Computed values

According to r2SCAN+rVV10, Ge substituting for Zn in ZnO2 (Pa-3) (1 in 8) has an energy of substitution of 2.4 eV.
At the PBEsol level, orthorhombic CdMg2O3 (Cmc2_1) shows an E_f of -2.1 eV atom⁻¹.
According to PBEsol, TaVSi (Pnma) has an incompressibility of 221 GPa.
At the HSE06 level, a (11-20)-oriented rhombohedral Ta2RuNiSi2 surface (R3m) (10.2 Å film) (remark: doubtful: the gap is so narrow that the bands may be crossed or inverted) shows a calculated Eg^dir of 0.190 eV.
According to HISS, Ag10Au2AlSn3 (Pmm2) (far pair) (remark: doubtful: it includes the strain energy of another functional's geometry) has an E_int of the pair (< 0 for attraction) of 0.179 eV.
At the HSE06 level, a (11-20)-oriented trigonal BaSrZn2Sn2 surface (P-3m1) (9.2 Å film) (remark: doubtful: the cells may differ in a second way, such as a distortion that only some of them made, so their differences needn't come from the stated change) shows an IP of 3.3 eV.
At the PBEsol+U level, VSnO4 (Cmmm) shows a calculated VBM–CBM gap of 1.6 eV.
At the r2SCAN level, trigonal GaAl3N2As2 (P3m1) shows a lattice constant a of 3.557 Å and a cell parameter along the c axis of 11.86 Å.
According to mBEEF, the point defect Ag_{Mg} in tetragonal NaMgSb (P4/nmm) (1 in 16) has a calculated widest gap in the density of states around EF of 1.309 eV and a calculated energy of the lowest unoccupied state relative to the highest occupied state of 0.000 eV.
At the LDA level, Cd substituting for Bi in ScTl2BiS4 (P2/m) (1 in 4) (remark: doubtful: it includes the strain energy of another functional's geometry) shows an energy of substitution of 0.2 eV.
At the PBEsol level, a (010)-oriented double perovskite Sr2LuNbO6 surface (8.7 Å film) shows a calculated VBM–CBM gap of 2.9 eV.
According to PET-OMat-S (machine-learned potential), rhombohedral GeSb3 (R-3m) has an incompressibility of 36 GPa.
According to LDA, tetragonal CaMgZn2Al (I-4m2) (remark: doubtful: it includes the strain energy of another functional's geometry) has an E_f of -0.2 eV atom⁻¹.
At the HSE06 level, tetragonal Ba2Au (I4/mmm) shows a DOS near EF (about ±0.4 eV) of 0.809 states/eV per atom.
According to r2SCAN, the point defect Pb_{In} in trigonal Hf4In2BN (P-3m1) (1 in 8) has an energy of substitution of 0.2 eV.
According to r2SCAN+D3(BJ), the point defect V_{In}[0] (next to 10 Hf and 2 In) in orthorhombic Hf5In3 (Cmmm) (32-atom cell, Hf-rich) has an E_f of 2.8 eV.
According to MACE-MPA-0 (machine-learned potential), the point defect Cu_{Al}[0] in tetragonal CrCuAl2 (P4/mmm) (32-atom cell, from the pure elements) has an E_f of 0.7 eV.
According to PBEsol, the point defect Mg_{Co}[0] (site 2 of 3) in rhombohedral CaMg2Co9 (R-3m) (36-atom cell) has a DOS near EF (about ±0.4 eV) of 1.149 states/eV per atom, a DOS spin polarization near EF of -62.02 %, a total spin moment per cell of 36.75 μB and a maximum spin magnetic moment on a single atom of 1.637 μB.
According to r2SCAN, a (100)-oriented tetragonal Ta2WTiC4 surface (I-4m2) (8.8 Å film) (remark: doubtful) has a DOS near EF (about ±0.2 eV) of 0.381 states/eV per atom.
At the r2SCAN level, the point defect Fe_{Zn} in stannite-type Cu2ZnGeSe4 (1 in 4) shows a calculated energy of the lowest unoccupied state relative to the highest occupied state of 0.140 eV.
At the DD-PBE0 level, the point defect Cu_{Mo} in molybdenite (MoS2) (P6_3/mmc) (12.5% Cu) (remark: doubtful) shows a total spin moment per cell of 1 μB.
At the vdW-DF2 level, a (010)-oriented monoclinic La4AuBr5 surface (C2/m) (4.1 Å film) shows a DOS near EF (about ±0.2 eV) of 0.645 states/eV per atom.
At the r2SCAN level, the point defect Pt_{Pd}[0] in hexagonal CaPt3PdB (P6/mmm) (36-atom cell, from the pure elements) shows an E_f of -0.1 eV.
At the HSE12 level, the (11-20) surface of AlB3N4 (R3m) (5.4 Å film) shows a calculated VBM–CBM gap of 4.9 eV.
According to DSH+SOC, monoclinic NbVCo2Ge2 (Pm) has a calculated widest gap in the density of states around EF of 1.128 eV and a calculated energy of the lowest unoccupied state relative to the highest occupied state of 1.128 eV.
According to LDA, the point defect Ar_{i}[0] in orthorhombic Cu2ZnGeS2Se2 (Fmm2) (40-atom cell, from the pure elements) (remark: doubtful: it includes the strain energy of another functional's geometry) has an E_f of 3.0 eV.
At the LDA level, rhombohedral Pd2NiAu (R-3m) shows a DOS near EF (about ±0.2 eV) of 1.358 states/eV per atom, an average band velocity magnitude at EF of 2.513 10⁵ m/s, a DOS spin polarization near EF of -70.28 % and a maximum spin magnetic moment on a single atom of 0.843 μB.
At the r2SCAN level, a (110) film of MoNi2Zn (about 7 Å thick, with W for the outermost Mo) shows a DOS near EF (about ±0.2 eV) of 0.638 states/eV per atom.
According to r2SCAN, the (001) surface of Y2HfO5 (Cmcm) (10.8 Å film) has a ⟨dNN⟩ of 2.088 Å, a film thickness (nucleus to nucleus) of 8.758 Å and a closest atom–atom distance of 1.952 Å.
According to r2SCAN+SOC, a (101)-oriented tetragonal Ag2HgBr4 surface (I-42m) (10.7 Å film) has an IP of 6.8 eV.
At the r2SCAN level, the point defect C_{N} (next to 5 Ti and 1 Zr) in tetragonal ZrTi2Nb2N5 (I4mm) (1 in 25) shows an energy of substitution of 1.3 eV.
At the r2SCAN level, a (10-10)-oriented trigonal MgZn2O3 surface (P-3m1) (10.4 Å film) shows an IP of 5.3 eV.